Relaxed structures from a DFT study of the etch step (*Ge)2(*GeH)GeF + F(g) → (*Ge)2GeF2 + *GeH• (F• breaking the Ge-Ge dimer bond) on Ge(100)-(2×1), with one H on each dimer atom

They can include metastable forms and reference structures, such as a clean host or a free molecule. Learned potentials proposed many of the starting structures, and made any amorphous part.

A slab (F2Ge56H23), relaxed in r2SCAN+rVV10 with the first 32 atoms held:
81
Lattice="11.3135 0 0 0 11.3135 0 0 0 25" pbc="T T F"
H 3.677 0.849 6.007
H 9.331 0.846 6
H 4.808 1.98 6.007
H 10.467 1.982 6
H 0.846 3.674 6
H 6.505 3.677 6.007
H 1.982 4.811 6
H 7.637 4.808 6.007
H 3.674 6.503 6
H 9.334 6.505 6.007
H 4.811 7.639 6
H 10.465 7.637 6.007
H 0.849 9.334 6.007
H 6.503 9.331 6
H 1.98 10.465 6.007
H 7.639 10.467 6
Ge 2.828 0 6.937
Ge 8.485 0 6.937
Ge 0 2.828 6.937
Ge 5.657 2.828 6.937
Ge 2.828 5.657 6.937
Ge 8.485 5.657 6.937
Ge 0 8.485 6.937
Ge 5.657 8.485 6.937
Ge 1.414 1.414 8.352
Ge 7.071 1.414 8.352
Ge 4.243 4.243 8.352
Ge 9.899 4.243 8.352
Ge 1.414 7.071 8.352
Ge 7.071 7.071 8.352
Ge 4.243 9.899 8.352
Ge 9.899 9.899 8.352
Ge 11.288 0.022 9.763
Ge 2.819 2.847 9.763
Ge 8.504 2.803 9.758
Ge 0.021 5.632 9.761
Ge 5.634 5.68 9.765
Ge 2.847 8.465 9.755
Ge 8.462 8.503 9.763
Ge 5.674 11.298 9.764
Ge 4.254 1.426 11.11
Ge 7.071 4.239 11.085
Ge 9.892 7.066 11.092
Ge 1.415 9.9 11.082
Ge 1.426 4.239 11.245
Ge 7.075 9.899 11.248
Ge 9.892 1.412 11.255
Ge 4.25 7.092 11.253
Ge 11.307 8.484 12.447
Ge 2.833 11.307 12.449
Ge 5.667 2.854 12.493
Ge 8.458 5.652 12.47
Ge 0.016 2.825 12.699
Ge 2.827 5.682 12.714
Ge 5.669 8.477 12.743
Ge 8.472 11.306 12.727
Ge 1.491 1.325 13.983
Ge 6.998 1.491 14.041
Ge 4.294 4.188 14.029
Ge 9.858 4.333 13.982
Ge 7.101 6.932 14.041
Ge 1.332 7.169 14.012
Ge 9.961 9.795 13.999
Ge 4.175 9.994 14.016
Ge 5.115 0.548 15.304
Ge 3.336 2.29 15.292
Ge 8.138 3.256 15.308
Ge 10.792 6.191 15.274
Ge 8.987 7.912 15.284
Ge 2.305 9.027 15.274
Ge 0.524 10.772 15.265
Ge 6.157 4.73 15.645
H 5.488 0.156 16.739
H 2.876 2.639 16.71
H 8.601 2.788 16.694
H 11.179 5.783 16.704
H 8.661 8.336 16.722
H 2.674 8.639 16.713
H 0.146 11.169 16.701
F 5.493 3.518 16.803
F 6.151 6.014 16.841

A slab (F2Ge56H23, net moment 1 μB), relaxed in r2SCAN+rVV10 with the first 32 atoms held:
81
Lattice="11.3135 0 0 0 11.3135 0 0 0 25" pbc="T T F"
H 3.677 0.849 6.007
H 9.331 0.846 6
H 4.808 1.98 6.007
H 10.467 1.982 6
H 0.846 3.674 6
H 6.505 3.677 6.007
H 1.982 4.811 6
H 7.637 4.808 6.007
H 3.674 6.503 6
H 9.334 6.505 6.007
H 4.811 7.639 6
H 10.465 7.637 6.007
H 0.849 9.334 6.007
H 6.503 9.331 6
H 1.98 10.465 6.007
H 7.639 10.467 6
Ge 2.828 0 6.937
Ge 8.485 0 6.937
Ge 0 2.828 6.937
Ge 5.657 2.828 6.937
Ge 2.828 5.657 6.937
Ge 8.485 5.657 6.937
Ge 0 8.485 6.937
Ge 5.657 8.485 6.937
Ge 1.414 1.414 8.352
Ge 7.071 1.414 8.352
Ge 4.243 4.243 8.352
Ge 9.899 4.243 8.352
Ge 1.414 7.071 8.352
Ge 7.071 7.071 8.352
Ge 4.243 9.899 8.352
Ge 9.899 9.899 8.352
Ge 11.292 0.022 9.759
Ge 2.823 2.844 9.757
Ge 8.512 2.802 9.762
Ge 0.006 5.641 9.754
Ge 5.63 5.684 9.759
Ge 2.85 8.464 9.76
Ge 8.47 8.491 9.758
Ge 5.672 11.307 9.754
Ge 4.262 1.43 11.118
Ge 7.069 4.245 11.079
Ge 9.884 7.051 11.118
Ge 1.414 9.9 11.086
Ge 1.413 4.246 11.211
Ge 7.067 9.901 11.211
Ge 9.902 1.411 11.262
Ge 4.241 7.072 11.26
Ge 0.001 8.479 12.45
Ge 5.697 2.852 12.493
Ge 8.461 5.616 12.493
Ge 2.834 11.312 12.45
Ge 0.031 2.836 12.689
Ge 2.789 5.656 12.686
Ge 5.657 8.524 12.686
Ge 8.477 11.282 12.689
Ge 1.494 1.327 13.997
Ge 7.006 1.458 14.015
Ge 4.236 4.125 13.981
Ge 9.855 4.308 14.015
Ge 7.188 7.077 13.981
Ge 1.335 7.16 14.013
Ge 9.986 9.82 13.997
Ge 4.153 9.978 14.013
Ge 5.606 5.708 15.229
Ge 5.127 0.517 15.275
Ge 3.346 2.265 15.289
Ge 10.797 6.186 15.275
Ge 9.048 7.967 15.289
Ge 2.297 9.016 15.28
Ge 0.53 10.783 15.253
Ge 8.399 2.915 15.37
F 4.445 6.868 15.872
H 9.252 2.061 16.34
H 5.506 0.144 16.716
H 2.969 2.671 16.72
F 6.248 5.065 16.721
H 11.17 5.808 16.716
H 8.642 8.344 16.72
H 2.637 8.676 16.734
H 0.133 11.18 16.684

A slab (F2Ge56H23, net moment 1 μB), relaxed in r2SCAN+rVV10 with the first 32 atoms held:
81
Lattice="11.3135 0 0 0 11.3135 0 0 0 25" pbc="T T F"
H 3.677 0.849 6.007
H 9.331 0.846 6
H 4.808 1.98 6.007
H 10.467 1.982 6
H 0.846 3.674 6
H 6.505 3.677 6.007
H 1.982 4.811 6
H 7.637 4.808 6.007
H 3.674 6.503 6
H 9.334 6.505 6.007
H 4.811 7.639 6
H 10.465 7.637 6.007
H 0.849 9.334 6.007
H 6.503 9.331 6
H 1.98 10.465 6.007
H 7.639 10.467 6
Ge 2.828 0 6.937
Ge 8.485 0 6.937
Ge 0 2.828 6.937
Ge 5.657 2.828 6.937
Ge 2.828 5.657 6.937
Ge 8.485 5.657 6.937
Ge 0 8.485 6.937
Ge 5.657 8.485 6.937
Ge 1.414 1.414 8.352
Ge 7.071 1.414 8.352
Ge 4.243 4.243 8.352
Ge 9.899 4.243 8.352
Ge 1.414 7.071 8.352
Ge 7.071 7.071 8.352
Ge 4.243 9.899 8.352
Ge 9.899 9.899 8.352
Ge 11.292 0.022 9.759
Ge 2.823 2.844 9.757
Ge 8.512 2.802 9.762
Ge 0.006 5.641 9.754
Ge 5.63 5.683 9.759
Ge 2.85 8.464 9.759
Ge 8.469 8.491 9.757
Ge 5.672 11.307 9.754
Ge 4.262 1.43 11.118
Ge 7.069 4.245 11.079
Ge 9.883 7.052 11.117
Ge 1.414 9.9 11.085
Ge 1.412 4.246 11.211
Ge 7.068 9.901 11.211
Ge 9.902 1.411 11.263
Ge 4.241 7.072 11.26
Ge 0.001 8.479 12.449
Ge 2.834 11.312 12.449
Ge 5.697 2.851 12.492
Ge 8.462 5.617 12.493
Ge 0.031 2.835 12.689
Ge 2.79 5.655 12.686
Ge 5.658 8.524 12.686
Ge 8.478 11.282 12.689
Ge 1.494 1.327 13.996
Ge 7.006 1.458 14.014
Ge 4.237 4.124 13.982
Ge 9.855 4.308 14.014
Ge 7.189 7.077 13.982
Ge 1.336 7.16 14.012
Ge 9.987 9.819 13.996
Ge 4.153 9.978 14.012
Ge 5.604 5.709 15.231
Ge 5.128 0.516 15.274
Ge 3.346 2.264 15.288
Ge 10.797 6.186 15.274
Ge 9.049 7.967 15.288
Ge 2.297 9.017 15.28
Ge 0.53 10.783 15.253
Ge 8.384 2.93 15.367
F 4.44 6.873 15.861
H 9.219 2.094 16.368
H 5.505 0.143 16.715
H 2.969 2.669 16.72
F 6.234 5.079 16.733
H 11.171 5.808 16.715
H 8.644 8.344 16.72
H 2.636 8.678 16.733
H 0.134 11.18 16.684

A slab (F2Ge56H23, net moment 1 μB), relaxed in r2SCAN+rVV10 with the first 32 atoms held:
81
Lattice="11.3135 0 0 0 11.3135 0 0 0 25" pbc="T T F"
H 3.677 0.849 6.007
H 9.331 0.846 6
H 4.808 1.98 6.007
H 10.467 1.982 6
H 0.846 3.674 6
H 6.505 3.677 6.007
H 1.982 4.811 6
H 7.637 4.808 6.007
H 3.674 6.503 6
H 9.334 6.505 6.007
H 4.811 7.639 6
H 10.465 7.637 6.007
H 0.849 9.334 6.007
H 6.503 9.331 6
H 1.98 10.465 6.007
H 7.639 10.467 6
Ge 2.828 0 6.937
Ge 8.485 0 6.937
Ge 0 2.828 6.937
Ge 5.657 2.828 6.937
Ge 2.828 5.657 6.937
Ge 8.485 5.657 6.937
Ge 0 8.485 6.937
Ge 5.657 8.485 6.937
Ge 1.414 1.414 8.352
Ge 7.071 1.414 8.352
Ge 4.243 4.243 8.352
Ge 9.899 4.243 8.352
Ge 1.414 7.071 8.352
Ge 7.071 7.071 8.352
Ge 4.243 9.899 8.352
Ge 9.899 9.899 8.352
Ge 11.291 0.023 9.759
Ge 2.822 2.845 9.756
Ge 8.511 2.803 9.762
Ge 0.007 5.641 9.754
Ge 5.63 5.683 9.759
Ge 2.85 8.464 9.76
Ge 8.468 8.492 9.756
Ge 5.672 11.307 9.754
Ge 4.261 1.432 11.115
Ge 7.069 4.245 11.08
Ge 9.882 7.052 11.115
Ge 1.414 9.9 11.085
Ge 1.413 4.245 11.211
Ge 7.069 9.901 11.211
Ge 9.901 1.412 11.264
Ge 4.241 7.072 11.261
Ge 2.835 0 12.447
Ge 0.001 8.479 12.447
Ge 5.697 2.85 12.492
Ge 8.464 5.617 12.492
Ge 0.03 2.837 12.689
Ge 2.79 5.654 12.687
Ge 5.659 8.523 12.687
Ge 8.476 11.284 12.689
Ge 1.494 1.328 13.994
Ge 7.007 1.461 14.017
Ge 4.24 4.125 13.983
Ge 9.853 4.307 14.017
Ge 7.189 7.074 13.983
Ge 1.335 7.16 14.01
Ge 9.986 9.819 13.994
Ge 4.154 9.979 14.01
Ge 5.602 5.711 15.236
Ge 0.53 10.784 15.249
Ge 5.128 0.517 15.273
Ge 3.346 2.265 15.287
Ge 10.796 6.186 15.273
Ge 9.049 7.968 15.287
Ge 2.296 9.017 15.276
Ge 8.336 2.978 15.365
F 4.429 6.885 15.834
H 9.11 2.203 16.457
H 5.502 0.143 16.715
H 2.967 2.67 16.718
H 11.171 5.811 16.715
H 8.643 8.346 16.718
H 2.634 8.68 16.73
H 0.133 11.181 16.68
F 6.206 5.108 16.759
